{"compound": "Nb2CN", "space_group": "R-3m, No. 166", "method": "LDA (VWN)", "remark": "doubtful: it includes the strain energy of another functional's geometry", "relative energy vs. P4/mmm ordering [meV atom⁻¹]": -22.33}